Simulation summary

r2SCAN+rVV10 predicts that the (0001) surface of Mg2RhGa (P63/mmc) has a workfunction of 3.2 eV.
r2SCAN predicts that the (112) surface of IrCuGa2 (P4/mmm) has a workfunction of 4.9 eV.
PBEsol predicts that a (210) slab of HfAuIn intermetallic (#216) has a workfunction of 4.2 eV.
r2SCAN predicts that a (10-12) slab of vanadium rhenium nitride (VRe2N2) (#194) has a workfunction of 4.7 eV.
r2SCAN gives a (111) slab of thorium osmium phosphide (ThOs2P2) (#129) a workfunction of 4.3 eV.
r2SCAN+rVV10 predicts that the (0001) surface of Nb2CSe2 (P-3c1) has a workfunction of 5.2 eV.
r2SCAN gives a (100) slab of Ta4NbRe5 intermetallic (#139) a workfunction of 4.8 eV.
PBEsol predicts that a (001) slab of lanthanum titanium nitride (LaTiN2) (#129) has a workfunction of 2.7 eV.
r2SCAN predicts that a (11-20) slab of PtGa intermetallic (#194) has a workfunction of 4.6 eV.
r2SCAN predicts that a (107) slab of CoPt2Al2 intermetallic (#139) has a workfunction of 4.8 eV.
r2SCAN+rVV10 predicts that Bi4Cu4O4S5(001) surface (#139) has a workfunction of 6.3 eV.
r2SCAN predicts that the (01-13) surface of Ta4Al2C3 (P-3m1) has a workfunction of 3.9 eV.
r2SCAN predicts that a (22-1) slab of lutetium thorium silicide (LuThSi2) (#15) has a workfunction of 3.5 eV.
r2SCAN+rVV10 gives a (201) slab of La2Pt2In intermetallic (#127) a workfunction of 3.1 eV.
r2SCAN predicts that a (021) slab of Y3Pd intermetallic (#62) has a workfunction of 3.2 eV.
r2SCAN gives Hf6ON2(11-21) surface (#162) a workfunction of 3.9 eV.